Computed values

Within optB86b-vdW, B33 CuZr ((100)-plane biaxial strain: +3%) is found to have a density of states within about 0.2 eV of the Fermi level of 1.050 states/eV per atom and a mean Fermi velocity of 2.296 10⁵ m/s.
CdIn2GeO6 (P-6m2) was studied in MS2, where its density of states within about 0.2 eV of the Fermi level equals 0.077 states/eV per atom.
cubic Ca3Pb (Pm-3m) ((110)-plane biaxial strain: -2%) was studied in WC (remark: doubtful: the average over energy may be far from the value at the Fermi level itself, and can even change the other way), where its density of states within about 0.2 eV of the Fermi level equals 0.595 states/eV per atom and its mean Fermi velocity equals 1.861 10⁵ m/s.
orthorhombic YAlGe (Cmcm) was studied in PBE, where its density of states within about 0.2 eV of the Fermi level equals 0.276 states/eV per atom.
Within LDA, rhombohedral TaZr3N4 (R-3m) is found to have a density of states within about 0.2 eV of the Fermi level of 0.328 states/eV per atom.
Within r2SCAN, γ-TiAl is found to have a density of states within about 0.2 eV of the Fermi level of 0.806 states/eV per atom, a mean Fermi velocity of 4.046 10⁵ m/s, a shear modulus (Hill average) of 77.54 GPa, a Young's modulus (Hill average) of 191.8 GPa, an elastic constant C11 of 212.4 GPa and an elastic constant C12 of 64.66 GPa. When TiAl (γ, P4/mmm) is measured, the shear modulus is 75.7 GPa (298 K) and the Young's modulus is 175 GPa.
Ag was studied in LAK, where its density of states within about 0.2 eV of the Fermi level equals 0.273 states/eV per atom and its mean Fermi velocity equals 14.45 10⁵ m/s.
Within PBEsol, orthorhombic ZrSi2 (Fddd) ((001)-plane biaxial strain: -3%) is found to have a density of states within about 0.2 eV of the Fermi level of 0.342 states/eV per atom, an energy relative to the unstrained cell of 32.64 meV/atom and a mean in-plane stress, positive in tension of -11.68 GPa.
hexagonal Na2NCl (P-6m2) was studied in LDA, where its density of states within about 0.2 eV of the Fermi level equals 0.283 states/eV per atom.
Within PBEsol, corundum V2O3 (remark: doubtful) is found to have a density of states within about 0.2 eV of the Fermi level of 0.303 states/eV per atom, a spin polarisation near the Fermi level of 19.79 % and a largest spin moment on one atom of 1.018 μB. Experimentally, it has an ordered moment of 1.2 μB (for V).
tetragonal HfZrC2 (P4/mmm) (-3.6% uniaxial deformation along [001], cell otherwise fixed) was studied in PBEsol, where its density of states within about 0.2 eV of the Fermi level equals 0.135 states/eV per atom, its energy relative to the unstrained cell equals 29.80 meV/atom and its uniaxial stress, positive in tension equals -22.61 GPa.
Within PBEsol, CuSnF6 (R-3) (+1% uniaxial strain along [0001]) is found to have a density of states within about 0.2 eV of the Fermi level of 0.512 states/eV per atom, a spin polarisation near the Fermi level of -100 %, a largest spin moment on one atom of 0.768 μB, an energy relative to the unstrained cell of 0.338 meV/atom and a uniaxial stress, positive in tension of 0.505 GPa.
Within LDA, tetragonal TaZrC2 (P4/mmm) is found to have a density of states within about 0.2 eV of the Fermi level of 0.281 states/eV per atom and a mean Fermi velocity of 7.407 10⁵ m/s.
rock-salt LaSe (Fm-3m) was studied in PBEsol+SOC, where its density of states within about 0.2 eV of the Fermi level equals 0.609 states/eV per atom and its mean Fermi velocity equals 6.674 10⁵ m/s.
hexagonal RhCo (P-6m2) ((0001)-plane biaxial strain: +1%) was studied in MS2, where its density of states within about 0.2 eV of the Fermi level equals 0.915 states/eV per atom, its mean Fermi velocity equals 3.997 10⁵ m/s, its spin polarisation near the Fermi level equals -41.70 % and its largest spin moment on one atom equals 2.117 μB.
rhombohedral CdHgTe2 (R-3m) was studied in PBEsol, where its density of states within about 0.2 eV of the Fermi level equals 0.538 states/eV per atom and its mean Fermi velocity equals 6.687 10⁵ m/s.